Calculated properties

[DFT-r2SCAN] BiB3F12 (space group P63/m): stiffness matrix element C11 = 31.4 GPa, stiffness matrix element C12 = 16.2 GPa, stiffness matrix element C13 = 25.0 GPa, stiffness matrix element C33 = 81.4 GPa, stiffness matrix element C44 = 22.3 GPa
[DFT-r2SCAN] intermetallic Sr2PtAuIn4 (space group Amm2): stiffness matrix element C11 = 84.6 GPa, stiffness matrix element C12 = 56.9 GPa, stiffness matrix element C13 = 26.1 GPa, stiffness matrix element C22 = 107 GPa, stiffness matrix element C23 = 43.6 GPa, stiffness matrix element C33 = 69.3 GPa
[r2SCAN+rVV10] La2Sc2CBi2 (space group I4/mmm): stiffness matrix element C11 = 142 GPa, stiffness matrix element C12 = 49.6 GPa, stiffness matrix element C13 = 34.0 GPa, stiffness matrix element C33 = 130 GPa, stiffness matrix element C44 = 23.5 GPa, stiffness matrix element C66 = 86.2 GPa
[r2SCAN+rVV10] barium tin sulfide BaSn2S4 (space group Pnma): stiffness matrix element C11 = 32.7 GPa, stiffness matrix element C12 = 35.7 GPa, stiffness matrix element C13 = 24.4 GPa, stiffness matrix element C22 = 50.1 GPa, stiffness matrix element C23 = 34.7 GPa, stiffness matrix element C33 = 56.7 GPa
[r2SCAN+rVV10] BaCuMnTe3 (space group Cmcm): stiffness matrix element C44 = 14.6 GPa, stiffness matrix element C55 = 10.4 GPa, stiffness matrix element C66 = 24.8 GPa
[DFT-r2SCAN] Li3B7O12 (space group P-1): stiffness matrix element C24 = -19.4 GPa, stiffness matrix element C25 = -5.5 GPa, stiffness matrix element C26 = -8.8 GPa, stiffness matrix element C34 = -9.0 GPa, stiffness matrix element C35 = 2.7 GPa, stiffness matrix element C36 = 5.5 GPa
[DFT-r2SCAN] barium rhodium tin arsenide BaRh2SnAs (space group I4mm): stiffness matrix element C11 = 130 GPa, stiffness matrix element C12 = 55.6 GPa, stiffness matrix element C13 = 48.5 GPa, stiffness matrix element C33 = 72.6 GPa, stiffness matrix element C44 = 34.1 GPa, stiffness matrix element C66 = 61.8 GPa
[r2SCAN+U] Zn2FeTa2O8 (space group C2/c): stiffness matrix element C46 = 1.8 GPa
[r2SCAN+rVV10] La7Br12Cl (space group R-3): stiffness matrix element C11 = 47.3 GPa, stiffness matrix element C12 = 16.0 GPa, stiffness matrix element C13 = 20.1 GPa, stiffness matrix element C33 = 45.5 GPa, stiffness matrix element C44 = 19.7 GPa, stiffness matrix element C14 = 8.3 GPa
[DFT-r2SCAN] CuPt-ordered Ga2AsP (space group R3m): stiffness matrix element C11 = 158 GPa, stiffness matrix element C12 = 45.0 GPa, stiffness matrix element C13 = 35.3 GPa, stiffness matrix element C33 = 169 GPa, stiffness matrix element C44 = 46.6 GPa, stiffness matrix element C14 = -13.7 GPa
[DFT-r2SCAN] strontium magnesium fluoride SrMgF4 (space group Cmcm): stiffness matrix element C44 = 17.0 GPa, stiffness matrix element C55 = 60.9 GPa, stiffness matrix element C66 = 25.4 GPa
[DFT-r2SCAN] calcium platinum phosphide Ca2Pt6P (space group C2/m): stiffness matrix element C46 = -1.9 GPa
[DFT-r2SCAN] Pt6Ni2LaCaB2 (space group Cmmm): stiffness matrix element C11 = 271 GPa, stiffness matrix element C12 = 105 GPa, stiffness matrix element C13 = 117 GPa, stiffness matrix element C22 = 275 GPa, stiffness matrix element C23 = 120 GPa, stiffness matrix element C33 = 320 GPa
[r2SCAN+rVV10] scandium indium selenide Sc3In2Se6 (space group C2/m): stiffness matrix element C11 = 92.1 GPa, stiffness matrix element C12 = 24.2 GPa, stiffness matrix element C13 = 23.6 GPa, stiffness matrix element C22 = 92.1 GPa, stiffness matrix element C23 = 23.8 GPa, stiffness matrix element C33 = 79.5 GPa
[r2SCAN+rVV10] BaSrRu2Si2 (space group P4mm): stiffness matrix element C11 = 124 GPa, stiffness matrix element C12 = 34.7 GPa, stiffness matrix element C13 = 9.3 GPa, stiffness matrix element C33 = 13.2 GPa, stiffness matrix element C44 = 11.2 GPa, stiffness matrix element C66 = 63.0 GPa
[DFT-r2SCAN] strontium hafnium oxide SrHf15O31 (space group P1): stiffness matrix element C24 = 14.6 GPa, stiffness matrix element C25 = 4.7 GPa, stiffness matrix element C26 = -1.3 GPa, stiffness matrix element C34 = 6.7 GPa, stiffness matrix element C35 = 8.8 GPa, stiffness matrix element C36 = -0.4 GPa
[DFT-r2SCAN] B6O (space group R-3m): stiffness matrix element C11 = 617 GPa, stiffness matrix element C12 = 127 GPa, stiffness matrix element C13 = 48.1 GPa, stiffness matrix element C33 = 482 GPa, stiffness matrix element C44 = 188 GPa, stiffness matrix element C14 = 24.4 GPa
[DFT-r2SCAN] Mg2O5S (space group C2/m): stiffness matrix element C11 = 116 GPa, stiffness matrix element C12 = 31.3 GPa, stiffness matrix element C13 = 42.3 GPa, stiffness matrix element C22 = 190 GPa, stiffness matrix element C23 = 42.5 GPa, stiffness matrix element C33 = 165 GPa
[DFT-r2SCAN] Bi2HoO4Br (space group P4/mmm): stiffness matrix element C11 = 177 GPa, stiffness matrix element C12 = 94.5 GPa, stiffness matrix element C13 = 33.1 GPa, stiffness matrix element C33 = 85.0 GPa, stiffness matrix element C44 = 27.7 GPa, stiffness matrix element C66 = 90.5 GPa
[r2SCAN+rVV10] C13H15AlN2 (space group P-1): stiffness matrix element C11 = 16.3 GPa, stiffness matrix element C12 = 7.0 GPa, stiffness matrix element C13 = 6.6 GPa, stiffness matrix element C22 = 22.8 GPa, stiffness matrix element C23 = 7.5 GPa, stiffness matrix element C33 = 24.0 GPa
[DFT-r2SCAN] intermetallic Rh2IrPt (space group P4/mmm): stiffness matrix element C11 = 559 GPa, stiffness matrix element C12 = 144 GPa, stiffness matrix element C13 = 212 GPa, stiffness matrix element C33 = 457 GPa, stiffness matrix element C44 = 170 GPa, stiffness matrix element C66 = 130 GPa
[r2SCAN+rVV10] potassium copper vanadium selenide K2CuVSe4 (space group Fddd): stiffness matrix element C11 = 76.4 GPa, stiffness matrix element C12 = 18.2 GPa, stiffness matrix element C13 = 13.7 GPa, stiffness matrix element C22 = 33.2 GPa, stiffness matrix element C23 = 11.4 GPa, stiffness matrix element C33 = 38.2 GPa
[r2SCAN+rVV10] sodium lanthanum selenide NaLaSe2 (space group R-3m): stiffness matrix element C11 = 84.1 GPa, stiffness matrix element C12 = 25.3 GPa, stiffness matrix element C13 = 22.5 GPa, stiffness matrix element C33 = 48.5 GPa, stiffness matrix element C44 = 21.6 GPa, stiffness matrix element C14 = 3.7 GPa
[r2SCAN+rVV10] MnPS4 (space group C2/m): stiffness matrix element C11 = 41.3 GPa, stiffness matrix element C12 = 12.9 GPa, stiffness matrix element C13 = 40.8 GPa, stiffness matrix element C22 = 174 GPa, stiffness matrix element C23 = 32.5 GPa, stiffness matrix element C33 = 149 GPa
[DFT-r2SCAN] Al3CuNiCoZr3 (space group P-6): stiffness matrix element C11 = 234 GPa, stiffness matrix element C12 = 60.7 GPa, stiffness matrix element C13 = 118 GPa, stiffness matrix element C33 = 189 GPa, stiffness matrix element C44 = 107 GPa
[r2SCAN+rVV10] C15H13Br2MnN3 (space group P-1): stiffness matrix element C45 = 0.1 GPa, stiffness matrix element C46 = -0.7 GPa, stiffness matrix element C56 = 1.8 GPa
[DFT-r2SCAN] intermetallic NbFe2 (space group Fd-3m): stiffness matrix element C11 = 281 GPa, stiffness matrix element C12 = 127 GPa, stiffness matrix element C44 = 100 GPa
[DFT-r2SCAN] intermetallic Zr2Ni3Pt3 (space group Pmmm): stiffness matrix element C11 = 299 GPa, stiffness matrix element C12 = 161 GPa, stiffness matrix element C13 = 164 GPa, stiffness matrix element C22 = 329 GPa, stiffness matrix element C23 = 158 GPa, stiffness matrix element C33 = 320 GPa
[DFT-r2SCAN] intermetallic Y3Mg3RhCu2 (space group P-62m): stiffness matrix element C11 = 89.6 GPa, stiffness matrix element C12 = 57.8 GPa, stiffness matrix element C13 = 58.5 GPa, stiffness matrix element C33 = 83.3 GPa, stiffness matrix element C44 = 25.6 GPa
[r2SCAN+rVV10] Bi3GdO4Cl4 (space group Pmm2): stiffness matrix element C11 = 149 GPa, stiffness matrix element C12 = 70.6 GPa, stiffness matrix element C13 = 41.0 GPa, stiffness matrix element C22 = 147 GPa, stiffness matrix element C23 = 37.3 GPa, stiffness matrix element C33 = 51.1 GPa
[DFT-r2SCAN] Sr2In3 (space group Fdd2): stiffness matrix element C11 = 58.2 GPa, stiffness matrix element C12 = 29.8 GPa, stiffness matrix element C13 = 16.5 GPa, stiffness matrix element C22 = 55.3 GPa, stiffness matrix element C23 = 23.2 GPa, stiffness matrix element C33 = 64.4 GPa
[DFT-r2SCAN] MgCd(NO2)4·2H2O (space group C2/c): stiffness matrix element C44 = 11.7 GPa, stiffness matrix element C55 = 12.0 GPa, stiffness matrix element C66 = 10.9 GPa, stiffness matrix element C15 = -0.8 GPa, stiffness matrix element C25 = -1.7 GPa, stiffness matrix element C35 = -0.2 GPa